DFT results

Crystal & Method & Remark & Substitutional Ni energy relative to the most stable Ni site there [eV] & Relative energy of the substitutional Ni–vacancy pair on Cu sites, referenced to the most stable Ni state there [eV] \\
\hline
Ni diffusion in the Cu bulk & GGA-PBEsol & the same calculation in r2SCAN missed its lab check & 0.00 & 1.24 \\